With r²SCAN, we obtain for the (100) facet of Nb<sub>3</sub>TaN<sub>4</sub> [Imm2, No. 44] (5.9 Å film) a density of states within about 0.2 eV of the Fermi level of 0.550 states/eV per atom.
Calculations on Pd<sub>3</sub>Lu [Pm-3m, No. 221] with rev-vdW-DF2 yield a density of states within about 0.2 eV of the Fermi level of 0.561 states/eV per atom and a mean Fermi velocity of 4.182 10⁵ m/s.
Calculations on a (100)-oriented film of Al<sub>3</sub>Ag (about 10 Å thick ({111} on the underlying cubic axes), with Mg for the outermost Al) with DFT-LDA (remark: doubtful) yield a density of states within about 0.2 eV of the Fermi level of 0.343 states/eV per atom.
Calculations on HfMoP [P-62m] with GGA-PBE (remark: doubtful) yield a density of states within about 0.2 eV of the Fermi level of 0.363 states/eV per atom.
With GGA-PBEsol, we obtain for Sn<sub>2</sub>Si<sub>3</sub>C<sub>4</sub>Ge [R3m, No. 160] a density of states within about 0.2 eV of the Fermi level of 0.112 states/eV per atom.
Calculations on B2 ruthenium aluminide [Pm-3m, No. 221] with GGA-PBEsol yield a density of states within about 0.2 eV of the Fermi level of 0.806 states/eV per atom and a mean Fermi velocity of 5.494 10⁵ m/s.
With r²SCAN, we obtain for the (010) surface of TaNbAsP [Imm2] (6.8 Å film) a density of states within about 0.2 eV of the Fermi level of 0.553 states/eV per atom.
With r²SCAN, we obtain for the (010) facet of WTaO<sub>4</sub> [Cmmm, No. 65] (14.1 Å film) (remark: doubtful) a density of states within about 0.2 eV of the Fermi level of 0.397 states/eV per atom.